DFT results

C10H8Cl4N2Zn (P-1) | r2SCAN+rVV10 shifted to the HSE06 gap | refractive index at 589 nm (at 26° from b): 1.67 | refractive index at 589 nm (at 34° from c): 1.78 | refractive index at 589 nm (at 19° from a): 1.98
RaPtH$_6$ (R-3m) | r2SCAN + spin-orbit coupling | valence split off energy: 0.86 eV | valence spin splitting: 0.00 meV | valence spin splitting coefficient α: 0.00 eV Å | conduction spin splitting: 0.00 meV | conduction spin splitting coefficient α: 0.00 eV Å
CaY$_2$PtO$_6$ (P2$_1$/c) | DFT (r2SCAN) | bulk over shear modulus: 2.59 | longitudinal sound speed: 5.84 km/s | transverse sound speed: 2.95 km/s | mean sound speed: 3.31 km/s | Debye temperature: 423 K | minimum lattice thermal conductivity: 1.2 W/(m K)
CsAgTiO$_3$ (C2/c) | DFT (r2SCAN) | electron density of states mass: 0.88 m_e | effective density of conduction states at 300 K: 2.1e+19 per cm³ | distance to the next conduction band: 1.10 eV | hole mass: 1.9 m_e | hole density of states mass: 2.5 m_e | effective density of valence states at 300 K: 1e+20 per cm³
Ca$_4$Pd (Ibam) | DFT (r2SCAN) | interband ε2 (0.5 eV): 97 | interband ε2 (0.75 eV): 49 | interband ε2 (1 eV): 24 | interband ε2 (1.25 eV): 13 | interband ε2 (1.5 eV): 7.9 | interband ε2 (2 eV): 3.3
Ti$_3$FeIr$_2$Ga$_2$Al (Amm2) | DFT (r2SCAN) | log moment slope with log volume: 1.91 | hydrostatic bulk modulus: 175 GPa
YPt2In3 (P6/mmm) | DFT (r2SCAN) | resistivity times mean free path along worst axis: 14.2 ×10⁻¹⁶ Ω m²
Ba$_2$InSi (Amm2) | DFT (r2SCAN) | interband ε2 (3 eV): 11 | interband ε2 (5 eV): 5.5